| crystal | system | method | remark | length of the Cl–Si bond [Å] | distance from adsorbate Cl to the bonded surface Hf atom [Å] | height h above the top non-H atom of the adsorbate-free slab [Å] |
|---|---|---|---|---|---|---|
| OH-terminated amorphous HfO<sub>2</sub> (6.7 OH nm⁻²) | Cl atom (bonded to Si, and to Hf of the surface) of intact adsorbed Si2Cl6, coverage 0.84 × 10¹⁴ cm⁻² | r2SCAN+rVV10 | one small patch, and a learned potential made the glass; at best metastable, as a reacted form is lower | 2.38 | 2.67 | -0.6 |